First-principles data

| crystal | symmetry | case | method | remark | result | measured |
|---|---|---|---|---|---|---|
| Ni2Cu5 | R-3m, no. 166 | ε_biax = -2.4% in the (0001) plane | DFT (PBEsol) | - | mean density of states in a window of roughly ±0.2 eV centred on E_F 0.499 states/eV per atom | - |
| PtNi3Si4 | Pm, no. 6 | ε_biax = +2.4% in the (010) plane | DFT (PBE) | - | mean density of states in a window of roughly ±0.2 eV centred on E_F 0.316 states/eV per atom; mean in-plane stress σ_∥ (positive = tensile) 4.162 GPa | - |
| WC-type TaC | P-6m2 | - | LDA (VWN) | - | mean density of states in a window of roughly ±0.2 eV centred on E_F 0.804 states/eV per atom; average band velocity magnitude at E_F 3.774 10⁵ m/s | - |
| Hf5C2N3 | R-3m, no. 166 | - | LAK | - | mean density of states in a window of roughly ±0.2 eV centred on E_F 0.208 states/eV per atom | - |
| Sn2S2SeTe | P3m1 | +1.5% biaxial strain in the (0001) plane, other dimensions held | DFT (LDA) | - | mean density of states in a window of roughly ±0.2 eV centred on E_F 0.232 states/eV per atom; E(ε) − E(0) 4.366 meV atom⁻¹; mean in-plane stress σ_∥ (positive = tensile) 1.917 GPa | - |
| PdPTe | Cm, no. 8 | ε_[100] = +2%, uniaxial | DFT (LDA) | - | mean density of states in a window of roughly ±0.2 eV centred on E_F 0.411 states/eV per atom; average band velocity magnitude at E_F 7.749 10⁵ m/s; E(ε) − E(0) 1.958 meV atom⁻¹; uniaxial stress (+ tensile, − compressive) 1.771 GPa | - |
| HfZrTiTe6 | P3m1, no. 156 | - | DFT (LDA) | - | mean density of states in a window of roughly ±0.2 eV centred on E_F 0.389 states/eV per atom | - |
| AlSb2AsTe5 | P3m1 | - | DFT (PBE) | doubtful | mean density of states in a window of roughly ±0.2 eV centred on E_F 0.178 states/eV per atom | - |
| Nb2MoRu3Si3 | Amm2 | - | DFT (LDA) | - | mean density of states in a window of roughly ±0.2 eV centred on E_F 0.744 states/eV per atom | - |
| TiSi | Cmmm, no. 65 | ε_biax = +2% in the (001) plane | WC | - | mean density of states in a window of roughly ±0.2 eV centred on E_F 0.604 states/eV per atom | - |
| WAsF | P-6m2, no. 187 | - | LDA (VWN) | - | mean density of states in a window of roughly ±0.2 eV centred on E_F 0.912 states/eV per atom | - |
| cubic BaNbO3 | - | -3% (001) biaxial strain, out-of-plane dimension fixed | DFT (PBE) | - | mean density of states in a window of roughly ±0.2 eV centred on E_F 0.234 states/eV per atom; E(ε) − E(0) 36.43 meV atom⁻¹; mean in-plane stress σ_∥ (positive = tensile) -14.98 GPa | - |
| InGaPSb | P3m1, no. 156 | - | DFT (LDA) | - | mean density of states in a window of roughly ±0.2 eV centred on E_F 0.175 states/eV per atom | - |
| VSnSe2S2 | P3m1, no. 156 | -4.5% axial strain along [1-100] at fixed cross-section | DFT (LDA) | - | mean density of states in a window of roughly ±0.2 eV centred on E_F 0.356 states/eV per atom; near-E_F spin polarization 50.89 %; maximum local spin moment 1.165 μ_B | - |
| Cu2Mn2AsSb | P4mm, no. 99 | - | DFT (PBEsol) | - | mean density of states in a window of roughly ±0.2 eV centred on E_F 0.370 states/eV per atom; near-E_F spin polarization -2.52 %; maximum local spin moment 3.302 μ_B | - |
| Ba2AuSbSe4 | Pmmm, no. 47 | - | DFT (r2SCAN) | - | mean density of states in a window of roughly ±0.2 eV centred on E_F 0.201 states/eV per atom | - |
| Sn4Ge3Si3 | R3m | - | DFT (PBE) | - | mean density of states in a window of roughly ±0.2 eV centred on E_F 0.101 states/eV per atom; G_Hill 31.27 GPa; isotropic Young's modulus in the Voigt–Reuss–Hill (VRH) scheme 77.68 GPa; stiffness matrix element C11 94.27 GPa; stiffness matrix element C12 29.18 GPa; stiffness matrix element C13 26.03 GPa | - |
| PtAu | R-3m, no. 166 | - | DFT (r2SCAN) | - | mean density of states in a window of roughly ±0.2 eV centred on E_F 0.519 states/eV per atom; average band velocity magnitude at E_F 7.029 10⁵ m/s | - |
| WNbCN | P4/mmm, no. 123 | in the unit cell of TiNbCN | DFT (PBEsol) | - | mean density of states in a window of roughly ±0.2 eV centred on E_F 0.533 states/eV per atom | - |
| ZrTiGe2 | Amm2 | +2% biaxial strain in the (001) plane | PW91 | - | mean density of states in a window of roughly ±0.2 eV centred on E_F 0.470 states/eV per atom | - |
| Pb2CuO2Cl2 | I4/mmm, no. 139 | - | LDA+U | - | mean density of states in a window of roughly ±0.2 eV centred on E_F 0.132 states/eV per atom | - |
| NaWO2 | R-3m, no. 166 | - | DFT (LDA) | - | mean density of states in a window of roughly ±0.2 eV centred on E_F 0.215 states/eV per atom; average band velocity magnitude at E_F 7.369 10⁵ m/s | - |
| rocksalt ZrN | Fm-3m, no. 225 | - | DFT (PBEsol) | - | mean density of states in a window of roughly ±0.2 eV centred on E_F 0.324 states/eV per atom | - |
| VMo3P4 | Pmm2, no. 25 | ε_[001] = +1%, uniaxial | DFT (PBEsol) | - | mean density of states in a window of roughly ±0.2 eV centred on E_F 0.561 states/eV per atom | - |
| MnPdNi6 | P4/mmm, no. 123 | - | DFT (LDA) | - | mean density of states in a window of roughly ±0.2 eV centred on E_F 1.629 states/eV per atom; near-E_F spin polarization -30.83 %; maximum local spin moment 2.953 μ_B | - |
| Cd3PBi | Cmme, no. 67 | under 1 GPa pressure | DFT (PBEsol) | doubtful | mean density of states in a window of roughly ±0.2 eV centred on E_F 0.330 states/eV per atom | - |
| ordered Sn0.25Ge0.625Si0.125 | R3m, no. 160 | - | DFT (PBE) | doubtful | mean density of states in a window of roughly ±0.2 eV centred on E_F 0.062 states/eV per atom | - |
| Pt3Cd3Ga2 | Pmm2 | +1.6% uniaxial strain along [001] | optB86b-vdW | - | mean density of states in a window of roughly ±0.2 eV centred on E_F 0.329 states/eV per atom; E(ε) − E(0) 0.715 meV atom⁻¹; uniaxial stress (+ tensile, − compressive) 0.912 GPa | - |
| Pb2FeNbO6 | P4/mmm | - | DFT (PBEsol) | - | mean density of states in a window of roughly ±0.2 eV centred on E_F 0.295 states/eV per atom; near-E_F spin polarization -39.36 %; maximum local spin moment 3.108 μ_B | PbFe0.5Nb0.5O3 (alloy, rhombohedral perovskite, R3): ordered moment 0.8 μB (polycrystal, for Fe, 77 K, neutron diffraction) |
| HfZr3C4 | C2/m | - | DFT (LDA) | - | mean density of states in a window of roughly ±0.2 eV centred on E_F 0.149 states/eV per atom | - |
| TaNbAsP | P3m1, no. 156 | - | DFT (PBE) | - | mean density of states in a window of roughly ±0.2 eV centred on E_F 0.193 states/eV per atom | - |
| PdMg2 | Fm-3m, no. 225 | - | DFT (PBE) | - | mean density of states in a window of roughly ±0.2 eV centred on E_F 0.329 states/eV per atom; average band velocity magnitude at E_F 10.06 10⁵ m/s | - |